Simulation summary

compound & space group & case & theory & remark & quadrupolar coupling constant of ⁹¹Zr [MHz] & η$_{Q}$ & integrated spin magnetization in the atom's Voronoi volume [electrons] & s contribution to the site's PAW-sphere spin magnetisation [electrons] & atomic p spin population ρ$_{p}$ (PAW sphere) [electrons] & d-projected spin magnetization within the atom's PAW sphere [electrons] \\
\hline
monoclinic zirconia & P2$_{1}$/c & complex formed by a Mg dopant on a Zr site and a Ta dopant on a Zr site (MgZr–TaZr), charge 0, spin 1/2, about C1 symmetry, nucleus: Zr with 7 O at 2.03 to 2.27 Å, 2.2 Å from the atom with the most spin & HSE06 hybrid DFT & this charge is never the stable one & 17.3 & 0.67 & -0.012 & -0.003 & -0.001 & -0.009 \\